Simulation summary

Crystal, Symmetry, System, Functional, Remark, Result
"bare, unpassivated (100) TiN", -, "C atom (bonded to 3 H and N; one of 6 alike) of intact adsorbed SiH(NMe2)3, coverage 0.86 × 10¹⁴ cm⁻²", r2SCAN ΔSCF on r2SCAN+rVV10 geometries, not checked against measurements; the hole is probably overscreened in this small cell, "C 1s binding energy shift with respect to C bound to 3 H and one N in gaseous tris(dimethylamino)silane after addition of the adsorbate-free substrate's work function -1.74 eV; final-state (screening) part of the C 1s shift (relative to C bonded to 3 H and N in gaseous SiH(NMe2)3, after adding the adsorbate-free surface's work function) -2.02 eV"
otherwise Cl-covered Si(001)-2×1, -, "reaction SiH2Cl2(g) → SiH2Cl* + Cl* (dissociative adsorption) at the two atoms of one dimer (bare Si and bare Si), 2.36 nm² cell", transition-state theory on rev-vdW-DF2//r2SCAN+rVV10, r2SCAN+rVV10 missed its lab check on barriers, log10 of the rate constant in s⁻¹ from the adsorbed state at 800 °C 11.6; log10 of the rate constant in s⁻¹ from the adsorbed state at 1000 °C 11.7
amorphous InGaZnO4 of low density (5.24 g/cm³), -, "O atom (bonded to 2 In and 1 Ga at 1.89 to 2.21 Å), defect-free, quenched sample 2", HSE06 on r2SCAN geometries, such values missed their lab check; a learned potential made the glass, C_Q(¹⁷O) 6.59 MHz
one Ni atom on free-standing graphene with a divacancy whose 4 rim atoms each carry one H, -, -, RPBE on r2SCAN+rVV10 geometries, not checked against measurements; a trap on the path costs more to leave; leaving the opening costs more, "permeation barrier across the sheet, referenced to the landing site 0.34 eV"
gas-phase reaction cyclo[CH2CH2CH2CH2CHCH] → chd + H2, -, "chd: 1,3-cyclohexadiene", rev-vdW-DF2//PBE0-D3(BJ), the same calculation in ωB97M-V missed its lab check on main-group barriers, activation enthalpy at 298 K (one step) 215.1 kJ/mol
Ti2N, P42/mnm, "interstitial C, most stable site, C takes a site of N and pushes that atom out, C next to 6 Ti, host N displaced off the lattice sites", r²SCAN, -, nearest C–Ti separation 2.09 angstrom; distance from C to the nearest ideal N lattice site (vacant) 0.03 angstrom
reaction Ge(SiH3)(g) + e⁻ → Ge⁺(g) + SiH3⁻(g) + e⁻, -, -, B2GP-PLYP-D3(BJ)//ωB97X-D3(BJ), not checked against measurements, minimum energy thermochemically required for the reaction at 0 K 8.82 eV
the gas-phase reaction NiBr → Ni + Br, -, -, a collision-limit estimate on PBE0-D3(BJ), not checked against measurements; a ground state's spin is unsure, log10 of an upper bound on the high-pressure rate constant in s⁻¹ at 200 °C -20.4; log10 of an upper bound on the high-pressure rate constant in s⁻¹ at 300 °C -14.2; log10 of an upper bound on the high-pressure rate constant in s⁻¹ at 400 °C -9.9
α-Al2O3, R-3c, "Zn on Al's site, in its lowest form at each charge", r²SCAN, the supercell may bias an open shell's anisotropy; not checked against measurements, "lowest principal value of the elastic dipole tensor for q = +1, EF = E_VBM (positive = expansive) 4.0 eV; median eigenvalue of Pij for q = +1 and EF = Ev (positive = lattice expansion) 4.0 eV; maximum principal elastic dipole, charge +1, EF − E_VBM = 0 (positive for expansion) 11.9 eV"
[GaF3(H2O)3] species in an aqueous medium, -, S = 0 state in an octahedral environment, ωB97M-V/SMD//B3LYP-D4 with no outer waters, -, ε_HOMO -12.041 eV; energy of the lowest unoccupied molecular orbital (which may be diffuse) 0.426 eV; implicit-solvent free energy of solvation -191.1 kJ/mol; molecular dipole moment 12.41 D
substitutional Ta on Co sites at the Σ11 (113)[1-10] STGB in fluorite CoSi2, -, solute coverage of 2.13 nm⁻², r²SCAN, -, shortest Ta-Si contact 2.49 angstrom; shortest Ta-Co contact 2.76 angstrom; expansion normal to the boundary relative to the clean boundary 0.20 angstrom
diffusion of the interstitial H along the Σ3 (112)[1-10] symmetric tilt grain boundary in CsCl-type IrAl, -, -, RPBE, not checked against measurements, "migration activation energy Ea,m parallel to [1-10] 0.81 eV; migration activation energy Ea,m parallel to [11-1] 1.00 eV; migration barrier along the easiest direction, referenced to bulk 0.26 eV; migration barrier in the easiest direction minus the bulk's, plus the segregation energy -0.67 eV"
Pt2Al3, P-3m1, -, PBEsol + defect scattering theory, not checked against measurements; spin-orbit coupling would change it, "residual resistivity increase per atomic percent of excess Pt in the dilute limit, with Pt self-interstitials accommodating the off-stoichiometry 27.7 micro-ohm cm"
β-Ga2O3, -, "substitutional arsenic on the oxygen site, on O bonded to 3 Ga at 1.91 Å on average, magnetization 0 μB per cell at charge +3 and 1 μB per cell at charge +2, not the lowest-energy form at charge +3", DD-r2SCAN, "it has rearranged away from the named sites; a lower electronic state was found; one charge is never the lowest (negative U); the carrier changes its orbital on the way; the host also self-traps holes; such barriers missed their lab check, and real ones can be far lower", "classical hole capture barrier at charge +2 from the configuration coordinate diagram 0.52 eV; non-radiative hole-capture barrier by Marcus theory, starting from charge state +2 0.14 eV"
Rh6Sn4B, P63/mmc, r2SCAN structure, r2SCAN + SOC + Boltzmann transport with a constant mean free path, the same calculation in r2SCAN missed its lab check; so anisotropic that a polycrystal's value can lie far from the mean, apparent charge-carrier density from the modulus of the mean Hall constant at 295 K 0.922 ×10²² cm⁻³; Hall mobility μH at 295 K per nanometer of mean free path 1.91 cm²/(V s)
Si0.5Ge0.5(100)-(2×1):H (1 H per dimer atom), -, "inhibitor layer of (dimethylamino)trimethylsilane (bound by SiMe3(NMe2) + H* → SiC3H9* + C2H7N), in-plane cell area 1.22 nm²", optB88-vdW//r2SCAN+rVV10, r2SCAN+rVV10 missed its lab check on layers' densities and losses; this layer may not form, reaction energy per newly adsorbed molecule as the surface density rises from 0 to 0.8 molecules/nm² -0.20 eV; reaction energy per newly adsorbed molecule as the surface density rises from 0.8 to 1.6 molecules/nm² -0.23 eV; reaction energy per newly adsorbed molecule as the surface density rises from 1.6 to 2.4 molecules/nm² 0.22 eV; reaction energy per newly adsorbed molecule as the surface density rises from 2.4 to 3.3 molecules/nm² 0.38 eV
gaseous NbI2⁺, -, "triplet, cation of: niobium diiodide", ωB97M-V//ωB97X-D3(BJ), "the singlet is spin-contaminated, so the true gap is probably about twice this", E(singlet) − E(triplet) 0.33 eV
electron-induced dipolar dissociation of gaseous InH(NH2) into InH⁺ and NH2⁻, -, -, B2GP-PLYP-D3(BJ)//ωB97X-D3(BJ), not checked against measurements, minimum energy thermochemically required for the reaction at 0 K 8.91 eV
bare Mo(110), -, "Hf atom (bonded to 4 F, and to Mo of the surface) of intact adsorbed HfF4, coverage 0.89 per nm²", RPBE ΔSCF on r2SCAN+rVV10 geometries, "its lab check passed, but had no case like this; its calibration, in a metal, may not carry over; less sure for a transition metal in a compound", Hf 4f7/2 core-level binding energy relative to EF (calibrated against one experimental peak) 15.68 eV
magnesium rhodium arsenide Mg4Rh7As6, Im-3m, r2SCAN-relaxed structure, LAK + Boltzmann transport with a constant mean free path, the same calculation in r2SCAN missed its lab check, "ordinary Hall effect (OHE) coefficient at 295 K (weak field, negative for electrons) 4.64 ×10⁻¹⁰ m³/C"
silver molybdenum sulfide AgMo6S8, R-3, r2SCAN-relaxed structure, PBEsol + Boltzmann transport with a constant mean free path, the same calculation in r2SCAN missed its lab check, "ordinary RH at 295 K (H ∥ a, low-field limit, negative if electron-like) 0.302 ×10⁻¹⁰ m³/C; low-field ordinary RH (295 K, H ∥ c) -0.519 ×10⁻¹⁰ m³/C; directionally averaged low-field Hall coefficient R0 at T = 295 K 0.028 ×10⁻¹⁰ m³/C"
an isolated pair of neutral He and Os atoms, -, "lowest electronic state found, relative to the separate atoms", scalar-relativistic ωB97M-V, not checked against measurements, interaction energy at a separation of 0.1 Å 9338.5 eV; interaction energy at a separation of 0.125 Å 6376.5 eV; interaction energy at a separation of 0.15 Å 4549.2 eV; interaction energy at a separation of 0.2 Å 2517.7 eV; interaction energy at a separation of 0.25 Å 1530.4 eV; interaction energy at a separation of 0.3 Å 1002.0 eV
β-Si3N4, -, "substitutional gold on the silicon site, charge -2, spin 1/2, about C1 symmetry, nucleus: Si with 4 N at 1.66 to 1.75 Å, 3.17 Å from the atom with the most spin", r2SCAN on HSE06 geometries, the isotropic part lacks core polarization, isotropic ²⁹Si hyperfine parameter A_iso 13.4 MHz; A_dip(²⁹Si) (A∥ = A_iso + 2A_dip) -1.21 MHz
amorphous indium gallium zinc oxide with an atomic ratio of In:Ga:Zn = 1:1:2, -, "Ga atom (bonded to 4 O; 3.53 Å from the defect) at interstitial H (charge -1; as H on metal; nearest metals Zn at 1.7 Å, In at 1.9 Å, Zn at 3.2 Å, Ga at 3.3 Å and Ga at 3.3 Å)", LAK on r2SCAN geometries, such values missed their lab check; a learned potential made the glass; usually not the lowest form at this charge, C_Q(⁷¹Ga) -12.9 MHz
the gas-phase oxidative addition RhCp(CO) + CH4 → RhH(CH3)Cp(CO), -, -, transition-state theory with Eckart tunneling on CCSD(T)//ωB97X-D3(BJ), "the same calculation in ωB97M-V missed its lab check on rates; overstated, as the saddle lies below the reactants; may be far slower at low pressure; its basis overbinds saddles with such heavy atoms, so the barrier is probably too low", log10(k∞/cm³ molecule⁻¹ s⁻¹) at 100 °C -9.3; log10(k∞/cm³ molecule⁻¹ s⁻¹) at 200 °C -9.5; log10(k∞/cm³ molecule⁻¹ s⁻¹) at 300 °C -9.9; log10(k∞/cm³ molecule⁻¹ s⁻¹) at 400 °C -10.3
reaction SiFCH3* → SiCH3* + F* on Ru/Si-terminated CsCl-type RuSi(110), -, -, r2SCAN+rVV10//rev-vdW-DF2, "the same calculation in rev-vdW-DF2 missed its lab check; no saddle, and the path may rise further; the top lies below the separated reactants or products", "forward barrier on the proposed reaction coordinate, measured from the adsorbed reactant 0.73 eV"
isolated neutral S–Cl atom pair, -, "state: lowest found, energy reference: free atoms", scalar-relativistic LDA, not checked against measurements, interaction energy at a separation of 1.6 Å -1.387 eV; interaction energy at a separation of 1.8 Å -3.724 eV
self-trapped-hole peroxide center with net charge +2 in amorphous In-Zn mixed oxide ([In]:[Zn] = 1:1), -, "on atoms within a few Å of an O site at the top of the valence band, originally bonded to Zn at 2.00 Å, In at 2.09 Å, Zn at 2.09 Å, In at 2.17 Å, Fermi level at the conduction band minimum, against the perfect film", HSE06, "a learned potential made the glass; not checked against measurements, and a related check on crystals missed; one site in one model", defect formation energy E^f[X^q] for q = +2 1.81 eV
NiSi, Pnma, "randomly placed Ni vacancies, 3.1 per 100 lattice sites, or 6% of the Ni sites", GGA-PBEsol, -, N(EF) 0.27 states/(eV atom)
the aqueous equilibrium [Cu(C2H3O2)(H2O)5]⁺ + C2H3O2⁻ ⇌ [Cu(C2H3O2)2(H2O)3] + 2 H2O, -, "ligand, in any protonation state: acetate", ωB97M-V/SMD//B3LYP-D4 with no outer waters, this method missed its lab check; the method's mean absolute error on like measurements is 8.1 log units, "decadic logarithm of the complexation constant at 25 °C 7.5; standard free energy of reaction (ΔG°_r, 25 °C) -43.1 kJ/mol"
substitutional Cl at the O site in a-InGaZnO with In:Ga:Zn = 3:1:1, -, "first shell of the O site before the defect is introduced: Ga at 1.83 Å, In at 2.07 and 2.20 Å", HSE06, a learned potential made the glass; not checked against measurements; one site in one model, "O vacancy filling energy relative to ½Cl2 (q = 0 empty, q = +1 filled, EF at the CBM, negative if exothermic) -1.19 eV; O vacancy filling energy relative to ½Cl2 (q = +2 empty, q = +1 filled, EF at the CBM, negative if exothermic) -1.33 eV"
nitrided SiO2 on Si(001), -, O atom (bonded to 2 Si at 1.64 Å with an angle of 133°; 2.9 Å from the defect's centre; 0.2 Å into the amorphous SiO2 from the interface) at a regular Si-Si bond with added F (charge +1; 1.2 Å into the Si from the interface) in a stack, PBEsol ΔSCF on HSE06 geometries, atoms' shifts narrowly missed their lab check; one small model of the interface, "O 1s CLS vs. mean BE inside defect-free a-SiO2 -0.07 eV; initial-state O 1s CLS vs. the mean line of the defect-free a-SiO2 interior 0.80 eV; final-state term in ΔEB(O 1s), taking the interior mean of the defect-free amorphous SiO2 as zero -0.87 eV"